First-principles data

formula & symmetry & case & theory & remark & result \\
\hline
fluorinated monoclinic HfO$_{2}$($\bar{1}$11) surface (18.3 F/nm²) & - & F atom (in F3S, which has no bond to the surface; bonded to S; one of 3 alike) of reacted SF4 (split into F3S (with no bond to the surface) and F (on Hf)), surface concentration Γ = 0.76 nm⁻² & HSE06 ΔSCF on r2SCAN+rVV10 geometries & its lab check passed, but had no case like this; the surface is metastable, as it has a lower form; other products may be lower & core-level F 1s binding energy (from the vacuum level of the adsorbate-free surface, calibrated to one measured line) 696.03 eV \\
CH$_{3}$CH$_{2}$OH* → CH$_{3}$CHOH* + H*, Ir(111), 2.5 Me-amd nm⁻² precoverage & - & 1.61 nm² cell, Me-amd: N,N'-dimethylacetamidinate & optB88-vdW//rev-vdW-DF2 & the same calculation in rev-vdW-DF2 missed its lab check on clean surfaces' barriers; it binds differently on the clean surface; the clean surface's cell may differ in width & energy of the transition state less that on the clean surface, both relative to the gas 0.10 eV \\
gaseous MoCl2(OEt) & - & name: dichloro(ethoxo)molybdenum & G0W0@ωB97X-D3(BJ)//ωB97X-D3(BJ) & not checked against measurements & binding energy of occupied level 1 (counted from the highest, with levels of like energy grouped) 8.7 eV; binding energy of occupied level 2 (counted from the highest, with levels of like energy grouped) 8.7 eV; binding energy of occupied level 3 (counted from the highest, with levels of like energy grouped) 9.2 eV; binding energy of occupied level 4 (counted from the highest, with levels of like energy grouped) 11.3 eV; binding energy of occupied level 5 (counted from the highest, with levels of like energy grouped) 11.7 eV; binding energy of occupied level 6 (counted from the highest, with levels of like energy grouped) 11.8 eV \\
amorphous In-Ga-Zn-O (In:Ga:Zn = 10:1:1) & - & In atom (neighbours O at 2.10, 2.15, 2.20, 2.25 and 2.63 Å; H at 1.98 Å; nearest metal Zn at 3.07 Å; 1.98 Å from the defect) at an O vacancy holding one H (charge 0; as H on metal; the missing O was bonded to 4 In; nearest metals In at 1.9 Å, In at 2.0 Å, In at 2.5 Å, In at 2.9 Å and In at 4.1 Å) & r2SCAN meta-GGA & not checked against measurements; a learned potential made the glass; it may ionize in a larger cell; this method's Ga and In couplings were 30 to 70% too small in two measured radicals; the isotropic part lacks core polarization; this form is never the stable one in HSE06 & isotropic ¹¹⁵In hyperfine coupling 601 MHz; principal ¹¹⁵In hyperfine value (smallest in size) 574 MHz; principal ¹¹⁵In hyperfine value (middle in size) 578 MHz; principal ¹¹⁵In hyperfine value (largest in size) 651 MHz \\
the reaction Ni(dmap)2(g) + 2/3 Si3H8(g) → NiSi2(s) + Hdmap(g) + CH3N(CH3)CH2C(CH3)O(g) + 8/3 H2(g) & - & Hdmap: 1-dimethylamino-2-propanol, dmap: 1-dimethylamino-2-propoxide & RPBE//rev-vdW-DF2 & this method missed its lab check, putting depositions too far uphill & electronic reaction energy -1.66 eV; reaction free energy with each gas at 1 bar (200 °C) -3.89 eV; reaction free energy with each gas at 1 bar (300 °C) -4.32 eV; reaction free energy with each gas at 1 bar (400 °C) -4.74 eV \\
the aqueous equilibrium [Ge(C6H4O2)(OH)3]⁻ + C6H6O2 ⇌ [Ge(C6H4O2)2(OH)(H2O)]⁻ + H2O & - & ligand, in any protonation state: catecholate & ωB97M-V/SMD//B3LYP-D4 with 12 explicit outer waters & not checked against measurements, and ωB97M-V/SMD's mean absolute error on binding constants is 2.5 log units & log10 of the equilibrium constant at 25 °C 7.1; standard Gibbs energy of reaction at 25 °C -40.3 kJ/mol \\
wurtzite AlN & P6$_{3}$mc & Ti$_{Al}$–H$_{i}$ center, charge +1, spin 1/2, about Cs symmetry, nucleus: Ti with 4 N at 1.94 to 2.14 Å, part of the defect and with the most spin & PBEsol on HSE06 geometries & transition-metal guests' couplings missed their lab check; this charge is never the stable one; the orbital term is left out, and may be large & axial ⁴⁷Ti hyperfine coupling b (A∥ = a + 2b) 13.7 MHz \\
bare Al(100) & - & one impact of a neutral 25 eV Ar atom, incident along the normal, on a line that passes 1.06 Å from Al at the top and 1.96 Å from Al at the top, slab at 0 K, at the moment of the greatest force on the projectile & r2SCAN molecular dynamics & one trajectory, not a mean & force on the projectile 21.3 eV/Å; distance from the projectile to the nearest Al atom 1.66 Å; depth of the projectile (below the host's highest atom, negative above it) -1.01 Å; kinetic energy of the projectile 13.47 eV \\
Ge(C$_{2}$H$_{4}$NO$_{2}$)$_{2}$(OH)$_{3}$⁻ (aq) & - & octahedral, singlet, ligand bound by 2 amine N and 1 carboxyl O; ligand, in any protonation state: glycinate & ωB97M-V/SMD//B3LYP-D4 with no outer waters & - & HOMO energy -9.853 eV; LUMO energy (may be a diffuse state) 0.779 eV; continuum solvation energy -332.6 kJ/mol; dipole moment (about the center of mass) 14.91 D \\
aqueous-phase Si–N bond cleavage of Si(OSiH$_{3}$)$_{3}$–NHSiH$_{3}$ (silicon oxynitride cluster) by F⁻ in the presence of NH$_{4}$⁺ & - & 1 M pre-complexed etchant, +3 explicit H2O, associative route & ωB97M-V/SMD//B3LYP-D4 & this method missed its lab check; ωB97M-V's Si-N barriers are far below those from measured etch rates & Gibbs energy barrier at 25 °C (largest rise from the reactants or any minimum reached first) 51.0 kJ/mol; log10 of the Eyring rate per bond in s⁻¹ (25 °C, 1 mol/L of preassociated etchant) 3.9 \\
t-ZrO$_{2}$ (101) slab in vacuum (P42/nmc, 6 cation layers) & - & planes indexed in a 3.6 × 3.6 × 5.2 Å lattice, bare surfaces, 2 scandium replacing zirconium and 1 oxygen vacancy per 45 Å² cell, dopants in the middle of the film & one-shot HSE06 on r2SCAN+rVV10 orbitals and geometries & not checked against measurements; the doped film is only metastable; the k-mesh can miss a band edge & ionisation energy (face with the higher vacuum level) 7.89 eV; ionisation energy (face with the lower vacuum level) 7.53 eV; electron affinity (face with the higher vacuum level) 2.48 eV; electron affinity (face with the lower vacuum level) 2.12 eV; calculated band gap (counting any surface states) 5.4 eV \\
an NbOI2-type monolayer of NbOI2 & - & at +4% biaxial strain, relaxed from a polar start & HSE06 on r2SCAN+rVV10 geometries & not checked against measurements & calculated band gap 2.0 eV \\
ZrSiO4 & I41/amd & Pd on Zr's site, with the pure elements as reservoirs & rev-vdW-DF2 with HSE06 band edges & not checked against measurements & formation energy with Fermi level in mid gap 11.66 eV; most stable charge with Fermi level in mid gap -1 e \\
reaction of H$_{3}$PO$_{4}$ with Al(OH)$_{2}$(OAlCl$_{2}$(H$_{2}$O))(H$_{2}$O) in water to give P(O)(OH)$_{2}$(OAlCl$_{2}$(H$_{2}$O)) and Al(OH)$_{3}$(H$_{2}$O) & - & in pure water, 1 M undissociated molecules, continuum solvation only & ωB97M-V/SMD//B3LYP-D4 & checked against only a few measurements & Gibbs energy of reaction at 25 °C 8.0 kJ/mol; electronic energy of reaction 12.3 kJ/mol \\
Pd adatom defect on a suspended 1T-ZrSe$_{2}$ monolayer & - & - & HSE06 hybrid DFT & the defect holds the carrier little better than the perfect sheet does; the carrier is lower when delocalised; such values missed their lab check & transition level above valence band (+2/0) -0.33 eV; transition level below conduction band (+2/0) 1.54 eV; transition level relative to the vacuum level (+2/0) -6.51 eV \\
ordered In$_{0.25}$Al$_{0.75}$P & P$\bar{4}$3m & Rh$_{In}$, ordered alloy, chemical potentials referenced to the elemental phases & rev-vdW-DF2 with HSE06 band edges & not checked against measurements & formation energy with Fermi level in mid gap 1.61 eV; most stable charge with Fermi level in mid gap 0.00 e \\
amorphous In-Ga-Zn oxide (In:Ga:Zn = 3:1:1) & - & O atom (bonded to 3 In; 2.39 Å from the defect) at interstitial H (charge -1; as H on metal; nearest metals Zn at 1.9 Å, In at 1.9 Å, In at 2.1 Å, In at 3.1 Å and In at 3.2 Å) & LAK on r2SCAN geometries & such values missed their lab check; a learned potential made the glass; usually not the lowest form at this charge; includes a lasting rearrangement of the glass & quadrupole coupling C_Q of ¹⁷O 5.59 MHz \\
RhSi & Pnma & P trapped at a vacancy of Si, P next to 6 Rh and 2 Si & r2SCAN meta-GGA & - & shortest P-Rh distance 2.36 Å; shortest P-Si distance 2.69 Å; distance of P from the nearest ideal Si site (a vacated one) 0.02 Å \\
Au(111) + 0.9 F nm⁻² (terrace) & - & etch step *AuF + *F → AuF2(g) (the Au is an adatom, and takes F from the terrace), 1.16 nm² supercell & r2SCAN+rVV10 & - & zero-point correction to the activation barrier -0.01 eV \\
(110) surface of germanium with every outermost atom terminated by a single hydrogen atom & - & etch step (*Ge)(*GeH)2GeBr + HBr(g) → (*GeH)2GeBr2 + *GeH (HBr breaking the Ge-Ge back bond), cell area 1.36 nm² & transition-state theory on rev-vdW-DF2//r2SCAN+rVV10 & r2SCAN+rVV10 missed its lab check on barriers & log10 of the rate of crossing the barrier in s⁻¹ (from the gas at 1 Torr, per free site, 25 °C) -21.4; log10 of the rate of crossing the barrier in s⁻¹ (from the gas at 1 Torr, per free site, 250 °C) -10.6; log10 of the rate of crossing the barrier in s⁻¹ (from the gas at 1 Torr, per free site, 600 °C) -4.8; log10 of the rate constant of crossing the barrier in s⁻¹ (from the adsorbed state, 25 °C) -15.3; log10 of the rate constant of crossing the barrier in s⁻¹ (from the adsorbed state, 250 °C) -3.2 \\
clean amorphous Al$_{2}$O$_{3}$ surface & - & ligand transfer O* + CF4 → O-CF3* + F*, which hands F to a top Al atom (originally bonded to 3 O), 1.11 nm² supercell & ωB97M-V//r2SCAN+rVV10 & not checked against measurements; one patch of a glass that a learned potential made & activation barrier (from the adsorbed state) 1.80 eV; transition-state energy (relative to the separated reactants) 1.51 eV; reverse barrier 3.95 eV; overall barrier (largest rise from any state to a later one) 1.80 eV \\
hydroxylated wurtzite ZnO(0001), with 5.6 bridging OH per nm² & - & surface Zn atom (bonded to 3 O, and to Cl of the adsorbate; 1.4 Å below the adsorbate-free surface's top heavy atom; one of 2 alike) beside reacted HCl (split into Cl (on Zn) and H (on O)), coverage 0.92 per nm² & PBEsol ΔSCF on r2SCAN+rVV10 geometries & its lab check passed, but had no case like this; the slab has an unscreened polarization field; the slab's own field lowers the top's lines by roughly 0.2 eV against the substrate's; its calibration, in a metal, may not carry over; other products may be lower & core-level Zn 2p3/2 binding energy (from the vacuum level of the adsorbate-free surface, calibrated to one measured line) 1024.54 eV \\
near-interface V_O in a Hf$_{0.5}$Zr$_{0.5}$O$_{2}$/SiO$_{2}$/Si(001) heterostructure & - & 1.7 Å into the amorphous Hf0.5Zr0.5O2 from interface 2, the first interface of SiO2 with Hf0.5Zr0.5O2, at a site bonded to 3 Hf, Fermi level at the VBM of Si, against O2 molecules & HSE06 hybrid DFT & one site in one model; not checked against measurements & formation energy (charge +1) 5.12 eV; formation energy (charge 0) 5.76 eV \\
HfO$_{2}$ in the tetragonal P42/nmc phase with 12.5% yttrium and 6.25% tungsten substitution on the cation sublattice & - & unstressed, disorder represented by a single Hf$_{26}$Y$_{4}$W$_{2}$O$_{64}$ quasirandom cell & r2SCAN+rVV10 & not checked against measurements; the tetragonal cell is distorted, and is tetragonal only on average & Hill bulk modulus 218 GPa; Hill shear modulus 81 GPa \\
H diffusion along the coincidence interface of Mo(110) with bcc Ta(110) & - & heterointerface cell of 9:8 surface cells at 19.5°, Ta lattice strained to fit by 1.1% and 1.1% & r2SCAN meta-GGA & this method missed its lab check; an idealized interface; the defect probably lies lower away from the interface; an atom of the conductor has entered the other material & activation energy including any defect formation (along [-111]) 0.32 eV; activation energy including any defect formation (along [1-12]) 0.32 eV; activation energy in the easiest direction minus the bulk's 0.15 eV; activation energy in the easiest direction minus the bulk's, plus the segregation energy -0.30 eV \\
cleavage of adsorbed Ru(C$_{6}$H$_{6}$)(chd) into surface-bound Ru(C$_{6}$H$_{6}$) and chd fragments on Ru(10$\bar{1}$5) & - & chd: 1,3-cyclohexadiene & optB88-vdW//rev-vdW-DF2 & the same calculation in rev-vdW-DF2 missed its lab check; an adsorbate's ring lies on the surface, and has nearly left its metal; the barrier may be too low, as DFT didn't follow the whole path; DFT didn't follow the whole path & activation barrier from the adsorbed reactant 0.22 eV \\
iron silicide FeSi$_{2}$ & P4/mmm & anti-site disordering, LRO parameter S = 0.74 (S = 1 ordered, S = 0 random), ferromagnetic starting moments, static lattice, direction-averaged, two-current model with spin channels in parallel & r2SCAN + Kubo-Greenwood on PBEsol geometries & not checked against measurements; spin mixing could raise it; the true value may be far higher, owing to localization; the host has few or slow carriers, so it may be off severalfold; not fully relaxed; this functional tends to overestimate metals' moments & residual resistivity 381 μΩ cm \\
pristine anatase TiO$_{2}$(101) & - & F atom (in ClF2; bonded to Cl; F-Cl 1.73 Å) of reacted ClF3 (split into ClF2 (on O) and F (on Ti)), surface concentration Γ = 0.86 nm⁻² & r2SCAN ΔSCF on r2SCAN+rVV10 geometries & not checked against measurements; other products may be lower & core-level F 1s binding-energy shift (relative to F bonded to Cl in gaseous ClF3, a mean over 3 such atoms) -3.34 eV; initial-state part of the F 1s shift (relative to F bonded to Cl in gaseous ClF3, a mean over 3 such atoms) -1.21 eV; final-state (screening) part of the F 1s shift (relative to F bonded to Cl in gaseous ClF3, a mean over 3 such atoms) -2.13 eV \\
nickel silicide Ni$_{3}$Si & Pm$\bar{3}$m & V$_{Ni}^{0}$ & PBEsol on r2SCAN geometries & not checked against measurements & formation energy (against bulk Ni) 1.70 eV \\
HfZrO4 & Pc & F on O's site next to La on Hf's site, polar orthorhombic phase, Hf and Zr in alternate (001) planes, charge +1, spin 1/2, on the O site with 1 Hf and 2 Zr at a mean 2.11 Å, about C1 symmetry, nucleus: O with 1 O at 2.07 Å, 1 Hf at 2.10 Å, 1 Zr at 2.11 Å and 1 La at 2.32 Å, with the most spin & HSE06 hybrid DFT & a lower, rearranged state exists & isotropic ¹⁷O hyperfine coupling a -61.0 MHz; axial ¹⁷O hyperfine coupling b (A∥ = a + 2b) -85.4 MHz; quadrupole coupling eQVzz/h of ¹⁷O -8.86 MHz; field-gradient asymmetry η 0.38; net spin on the atom (in its Voronoi cell) 0.518 electrons; net s spin on the atom (in its PAW sphere) 0.011 electrons \\
hydroxylated α-cristobalite SiO$_{2}$(101) with 4.9 single silanols per nm² & - & reaction O-SiHMe2* + O3 → O-SiHMe(OOOMe)* (oxidant's insertion; following O-H* + SiH2Me2 → O-SiHMe2* + H2; the grafted Si is bonded to one O of the surface), 1.63 nm² supercell & r2SCAN+rVV10 & not checked against measurements & adsorption energy before reaction (negative if bound) -0.38 eV; reaction energy (from the separated reactants to the product, at the best site found) -3.20 eV \\
[Bi(NH$_{2}$OH)$_{2}$(H$_{2}$O)$_{6}$]³⁺(aq) & - & distorted dodecahedral, singlet, ligand bound by 2 O on N, protonated at amine N ×2; ligand, in any protonation state: hydroxylamine & ωB97M-V/SMD//B3LYP-D4 with no outer waters & - & lowest Wiberg bond order from Bi to the ligand's O on N 0.41; highest Wiberg bond order from Bi to the ligand's O on N 0.47; lowest Wiberg bond order from Bi to water 0.13; highest Wiberg bond order from Bi to water 0.24 \\